compound & symmetry & case & functional & remark & magnetic moment [μB/atom] & experimental value \\
\hline
PbMnWO$_{6}$ & P312, trigonal & - & PBEsol & - & 0.33 & - \\
PtCo3 & Pm-3m & -1.6% biaxial strain in the (110) plane & PBEsol & - & 1.36 & - \\
Hf$_{2}$VS$_{6}$ & R$\bar{3}$, rhombohedral & under 2 GPa & r²SCAN+D3(BJ) & - & 0.11 & - \\
Cr$_{2}$TaNbC$_{4}$ & R$\bar{3}$m, rhombohedral & ordered, space group R$\bar{3}$m, 40% unlike pairs & r²SCAN & - & 0.57 & - \\
CoIr$_{4}$Zn & P4/mmm, tetragonal & - & vdW-DF2 & - & 0.22 & - \\
BaGd2S3 & C2/m & - & r²SCAN & - & 0.00 & - \\
CrPtGa & P3m1 & - & HSE06 & - & 1.41 & - \\
C$_{6}$H$_{6}$Cl$_{6}$FeO$_{9}$Ru$_{2}$ & P$\bar{1}$, triclinic & under 0.5 GPa & vdW-DF-cx & - & 0.13 & - \\
TlFeCl6 & R-3 & spins 120° spiral & PBEsol & - & 0.00 & - \\
VO$_{2}$ & Fm$\bar{3}$m, cubic & - & optB86b-vdW & - & 0.33 & - \\
RePtSe$_{2}$Te$_{2}$ & P$\bar{3}$m1, trigonal & - & LDA & - & 0.05 & - \\
MnGa$_{4}$ & Im$\bar{3}$m, cubic & - & MVS & not the ground state & 0.17 & - \\
NaLi$_{2}$MoO$_{4}$ & P$\bar{4}$2$_{1}$m, tetragonal & - & HSE06 & - & 0.12 & - \\
CaWMnP2 & I-4m2, tetragonal & - & LDA & - & 0.41 & - \\
FeRhO4 & I41md & - & PBEsol & - & 0.00 & - \\
AgNiI$_{4}$ & C2, monoclinic & sheared by +4.5% between the [010] and [100] axes & WC & - & 0.00 & - \\
Tm$_{2}$O$_{2}$Se & P$\bar{3}$m1, trigonal & - & PBEsol & - & 0.76 & - \\
Co$_{2}$Pt$_{4}$AuCu & P4mm, tetragonal & under biaxial strain of -1.5% in the (110) plane & PBEsol & - & 0.62 & - \\
K2CuC2O6 & Fdd2 & - & r²SCAN+D3(BJ) & - & 0.09 & - \\
CrRh2Sn & I4/mmm & - & HSE06 & - & 0.00 & - \\
Mn2FePt9 & P-3m1 & - & PBEsol+SOC & - & 1.06 & - \\
TiCo & Pm$\bar{3}$m, cubic & under uniaxial strain of -3.6% in the [111] direction, other dimensions fixed & PBEsol & doubtful & 0.30 & - \\
NpOSe & P4/nmm, tetragonal & under uniaxial strain of +2.4% in the [100] direction, other dimensions fixed & HSE06 & doubtful: the cells may be in different spin or electronic states, so their differences needn't come from the stated change & 1.00 & - \\
Co$_{2}$FeSi & Fm$\bar{3}$m, cubic & - & PBEsol & - & 1.30 & saturation moment per atom = 1.48 μB (full Heusler) \\
Y2ScNi9 & R-3m & - & r²SCAN & - & 0.15 & - \\
Ir$_{3}$Co$_{4}$Ru & Cm, monoclinic & - & r²SCAN & - & 1.30 & - \\
FePt$_{6}$Hg & P4/mmm, tetragonal & in the unit cell of FePt$_{6}$Zn & PBEsol & - & 0.51 & - \\
RhCo$_{2}$Ni$_{8}$ & C2/m, monoclinic & - & PBEsol & - & 0.84 & - \\
ZrIrCo4 & F-43m & +1.5% uniaxial strain along [001] & HISS & - & 1.49 & - \\
BaMn$_{2}$NP & Cmcm, orthorhombic & - & r²SCAN & not the ground state; doubtful: it relaxed to a cell whose proportions differ from the given one's by over 8% & 1.93 & - \\
CrVZrN$_{3}$ & P3m1, trigonal & - & PBEsol & - & 0.38 & - \\
FeB-type MnB & Pnma & spins up-down-up-down & PBEsol & - & 0.00 & MnB (Pnma): saturation moment per atom = 0.96 μB \\